Computed values

Crystal & Symmetry & Theory & Remark & ΔH$_f$ [eV/atom] \\
\hline
CuMoTi$_2$ & P4/mmm, no. 123 & PET-OMat-S (machine-learned potential) & - & -0.14 \\
InCs$_2$Sb & Amm2, no. 38 & PET-MAD-S 1.6 (machine-learned potential) & - & -0.47 \\
FeVY$_2$O$_2$Se$_4$ & C2/m, no. 12 & PBEsol & - & -1.78 \\
CuAu$_2$SbS$_4$ & I$\bar{4}$2m, no. 121 & PET-OMAD-S (machine-learned potential) & - & -0.02 \\
Zr2Pd3Ag & P4mm & rev-vdW-DF2 & doubtful: it includes the strain energy of another functional's geometry & -0.67 \\
InCu$_2$Rh & I$\bar{4}$m2, no. 119 & LDA & - & -0.12 \\
HgCPN & P2$_1$/m, no. 11 & optPBE-vdW & - & 0.26 \\
SnRh$_2$Y & I4/mmm, no. 139 & HSE06 & - & -1.02 \\
Ru$_2$MoW & I4/mmm, no. 139 & PBEsol & - & 0.06 \\
Ir$_3$La$_2$Ge & R$\bar{3}$m, no. 166 & PET-OMat-S (machine-learned potential) & - & -0.76 \\
Ni$_8$YLaGe$_2$ & Immm, no. 71 & r²SCAN & - & -0.45 \\
GeHf2SiSb2 & P-4m2 & r²SCAN & - & -0.52 \\